crystal & symmetry & system & functional & remark & result \\
\hline
thermal ALD, film: Mo$_{3}$Si, starting surface: Mo$_{3}$Si(110), Si-terminated, pulse sequence: MoOCl$_{4}$, SiH$_{2}$Cl$_{2}$ & - & doses: 10 Pa for 2 s then 100 Pa for 10 s, with 5 s purges & a mean-field microkinetic model on RPBE//rev-vdW-DF2 (worse than guessing on published processes) & this model missed its lab check; some by-products' volatility is assumed; saturation is unsure, as dense layers rebuild the surface; etching, with solid SiO2 favoured; that may be false, as this functional puts deposition too far uphill; the amount may depend on the film's assumed reach; the cycles swing, perhaps falsely, and their mean is taken; etching may be this functional's error & net number of Mo atoms deposited per unit area per cycle at 100 °C -0.30 atoms/nm²; net number of Si atoms deposited per unit area per cycle at 100 °C -0.033 atoms/nm² \\
amorphous indium gallium zinc oxide with an atomic ratio of In:Ga:Zn = 2:3:1 & - & In atom (with a share of the trapped electrons; neighbours O at 2.12, 2.19, 2.32 and 2.59 Å; nearest metal Ga at 2.76 Å; 2.91 Å from the defect) at interstitial H (charge -1; as a hydroxyl; nearest metals In at 2.6 Å, In at 2.7 Å, In at 2.7 Å, In at 2.8 Å and In at 2.9 Å) & r2SCAN meta-GGA & such values missed their lab check, which had only other elements; a learned potential made the glass; it may ionize in a larger cell; metals trap two of the electrons, and in HSE06 such forms are almost never as stable as charge +1; includes a lasting rearrangement of the glass & ¹¹⁵In quadrupolar coupling constant C_Q -392 MHz; EFG asymmetry parameter η 0.89 \\
Pd$_{2}$Si & P$\bar{6}$2m & vacancy-mediated Cu diffusion, substitutional on the Pd site, paired with V_Pd & RPBE on r2SCAN geometries & not checked against measurements & solute–vacancy binding energy (positive = attractive) 0.03 eV \\
4H-SiC & - & Mg on the Si site complexed with vanadium on the Si site, 4H polytype, charge +1, spin 1, on the hexagonal site of Si and the quasi-cubic site of Si, about Cs symmetry, nucleus: V with 4 C at 1.82 to 1.97 Å, part of the defect, 3.82 Å from the atom with the most spin & r2SCAN on HSE06 geometries & - & net spin within the atom's Voronoi cell -0.009 electrons \\
non-crystalline Ga-Zn oxide of metal composition Ga:Zn = 1:5 & - & Zn atom (bonded to 4 O; 2.83 Å from the defect) at interstitial H (charge -1; as a hydroxyl; nearest metals Ga at 2.4 Å, Zn at 2.6 Å, Zn at 2.7 Å, Zn at 2.8 Å and Zn at 2.8 Å) & HSE06 on r2SCAN geometries & such values missed their lab check; a learned potential made the glass; metals trap two of the electrons, and in HSE06 such forms are almost never as stable as charge +1; includes a lasting rearrangement of the glass & QCC C_Q for Zn-67 26.2 MHz \\
TiSi$_{2}$ & Cmcm & V_Ti–I complex, I neighbors: 10 Si + 3 Ti, one Si relocated (Si site → Ti site), incl. vacancy formation energy, μ(I) from HI (reactant) and H$_{2}$ (product), μ(Ti) from elemental Ti & PBEsol on rescaled r2SCAN geometries & not checked against measurements & solution energy E$_{sol}$ excluding zero-point energy 7.63 eV; dissolution energy with r2SCAN zero-point correction 7.65 eV \\
non-crystalline In-Zn oxide of metal composition In:Zn = 1:2 & - & O atom (bonded to 2 In and 2 Zn; 3.79 Å from the defect) at two interstitial H from a split H2 (charge 0; as one H on metal and a hydroxyl; the metals nearest to either H are Zn at 1.6 Å, Zn at 2.4 Å, Zn at 2.4 Å, Zn at 2.5 Å and In at 2.6 Å) & HSE06 on r2SCAN geometries & such values missed their lab check; a learned potential made the glass & NQCC C_Q for ¹⁷O -1.38 MHz \\
sapphire (Al$_{2}$O$_{3}$) & - & Rh on the Al site, charge -3, spin 1/2, about C1 symmetry, nucleus: Al with 3 O at 1.78 Å, 2.29 Å from the atom with the most spin & r2SCAN on HSE06 geometries & this charge is never the stable one; the isotropic part lacks core polarization & isotropic hyperfine parameter a for ²⁷Al -65.7 MHz; axial part b of the aluminum-27 hyperfine interaction (A∥ = A$_{iso}$ + 2b) -2.12 MHz \\